First-principles data

crystal	system	method	remark	total energy difference with respect to the polar Pca2_1 polymorph [meV per formula unit]
ZrO2, antipolar o-phase (Pbca), Al on 6.25% of cation sites, 1.56% of O sites vacant for charge compensation and another 3.12% of O sites vacant without compensation	cell and ions relaxed to zero stress, single Zr30Al2O61 SQS cell	r2SCAN meta-GGA	not checked against measurements	23.2